GaNiZr in P-62m
functional: r2SCAN+rVV10
highest plasma frequency ωp in any direction: 4.83 eV
maximum-to-median ratio of the three principal plasma frequencies: 5.3

PtLu2Si in Fm-3m
functional: r2SCAN, for the best-conducting or the mean polarisation
remark: above a zero of ε1 at 2.14 eV that is too damped to count
ħω_p of the lowest plasmon (most conductive polarisation or polarisation average): 15.45 eV

Bi2IBr in C2/m
functional: rev-vdW-DF2
formation enthalpy: -0.37 eV per atom

RhKGeO4 in Pnma
functional: r²SCAN
formation enthalpy: -1.60 eV per atom

MgSiO4H2 in P21/c
functional: r2SCAN+rVV10
theoretical density: 3.50 g/cc
decomposition energy (negative if stable): 126 meV atom⁻¹
atomization energy per atom: 5.08 eV per atom
measured: MgSiO4H2 (phase H, Pnnm): density 3.47 g/cm³

InAg6Li in Fm-3m
functional: GGA-PBEsol
formation enthalpy: -0.11 eV per atom

zinc-blende InP in F-43m
functional: HSE06, on the structure from r2SCAN+rVV10, of the electrons alone, at long wavelengths
HSE06 birefringence: 0.000
refractive index from the HSE06 hybrid functional: 3.010
measured: refractive index 3.37

Sm2BaO4 in Pnma
functional: r²SCAN
volume: 16.6 Å^3/atom